Within rMS-RPBEl, NbCo4Ge3 (space group I4/mmm) is found to have a magnetic moment of 0.36 μB per atom.
Within HSE06, Ca2CuAgNiO2S2 (space group I-4m2) (remark: doubtful: the run may have ended in a false, metastable or unconverged electronic or spin state) is found to have a magnetic moment of 0.00 μB per atom.
ordered Cd0.125Zn0.875Se (space group P3m1) was studied in HSE06, where its density equals 5.231 g/cm³, its mean distance to the nearest neighbour equals 2.479 Å, its lattice constant a equals 4.059 Å, its lattice constant c equals 26.74 Å and its mean distance from the Se site to its 4 nearest neighbours equals 2.494 Å.
Within r2SCAN, ZrCo2Ga Heusler alloy (-1% biaxial strain in the (001) plane) is found to have a density of states within about 0.2 eV of the Fermi level of 0.353 states/eV per atom, a mean Fermi velocity of 3.916 10⁵ m/s, a spin polarisation near the Fermi level of 80.37 %, a largest spin moment on one atom of 0.794 μB, an energy relative to the unstrained cell of 1.912 meV/atom and a mean in-plane stress, positive in tension of -2.767 GPa.
FeCo2Ni (space group I-4m2) (-1.6% biaxial strain in the (001) plane) was studied in PBEsol, where its orbital moment of the most magnetic element equals 0.048 μB, its energy relative to the unstrained cell equals 5.103 meV/atom and its mean in-plane stress, positive in tension equals -4.736 GPa.
Within r²SCAN-L, Ti2MoGe2Si4 (space group C222) (+1.5% biaxial strain in the (100) plane) is found to have a density of states within about 0.2 eV of the Fermi level of 0.326 states/eV per atom.
Within HSE06+D3(BJ), Mo3Se2Te4 (space group P3m1) (remark: doubtful: it includes the strain energy of another functional's geometry) is found to have a formation energy of -0.41 eV per atom.
CoTiAl6 (space group P-6m2) was studied in EAM (force field) (remark: doubtful: it relaxed to a cell whose proportions differ from the given one's by over 8%), where its elastic constant C11 equals -36.71 GPa, its elastic constant C12 equals 184.8 GPa, its elastic constant C13 equals 50.15 GPa, its elastic constant C33 equals 142.6 GPa and its elastic constant C44 equals 1.75 GPa.
Within r2SCAN, Ta3Mo4 (space group I4/mmm) is found to have a formation energy of -0.20 eV per atom.
TiCu2Ga5 (space group I4/mmm) (-0.5% biaxial strain in the (001) plane) was studied in PBEsol, where its volume equals 14.3 Å³ per atom.
Within rev-vdW-DF2, Hf3PtS2Se6 (space group P2/m) (+0.5% uniaxial strain along [010]) is found to have a volume of 23.5 Å³ per atom.
Within r²SCAN+rVV10, Nb3VSe8 (space group P-6m2) is found to have a magnetic moment of 0.31 μB per atom.